HSE06 predicts that a cadmium-for-lead substitution in PbO₂ (lead dioxide) in Pnma (doped with 6.25% cadmium) has a density of states within about 0.4 eV of the Fermi energy of 0.186 states/eV per atom.
PET-OMat-S (machine-learned potential) gives Cu₄Zn₃Al₂ in P-3m1 a C44 of 26.11 GPa, a ν_H of 0.392, a longitudinal sound speed in the polycrystalline material of 4.574 km s⁻¹, a transverse wave speed c_T in a polycrystalline solid of 1.925 km s⁻¹ and a θ_D^el of 274.3 K.
HSE06 predicts that a neutral arsenic vacancy (site 4 of 5) in Al₈PAs₅Sb₂ in Cm (32 atoms per supercell) (remark: doubtful) has a net magnetic moment of the simulation cell (spin only) of 0.500 μB and a largest local spin magnetic moment μ_spin of 0.065 μB.
r²SCAN+rVV10 predicts that a lead-for-indium substitution in Zr₅In₂Sn in I4/mcm (1 in every 8 substituted) has a ΔE_sub of -0.15 eV.